HSE06 run on SnIrBa (space group P4/nmm, No. 129) finished: energy of formation = -0.54 eV/atom
r2SCAN+rVV10 run on C₁₈H₁₄O₂S₂ (space group P-1, No. 2) finished: energy of formation = -0.07 eV/atom
LDA run on RuPt2NiAl4 (space group Cmmm) (remark: doubtful: it includes the strain energy of another functional's geometry) finished: energy of formation = -0.86 eV/atom
BEEF-vdW run on CuFe₃ (space group P6₃/mmc, No. 194) (remark: doubtful: it includes the strain energy of another functional's geometry) finished: energy of formation = 0.23 eV/atom
LDA run on CoIrZrMg (space group P-43m, No. 215) (remark: doubtful: it includes the strain energy of another functional's geometry) finished: energy of formation = -0.42 eV/atom
PET-MAD-S 1.6 (machine-learned potential) run on Sn₆Cu₅Au (space group C2/m, No. 12) finished: energy of formation = 0.00 eV/atom
PBEsol run on ZrTaGeSn (space group P3m1, No. 156) finished: energy of formation = -0.29 eV/atom
HSE06+D3(BJ) run on C₂₃H₁₁F₅Te₂S₂ (space group P-1, No. 2) finished: energy of formation = -0.12 eV/atom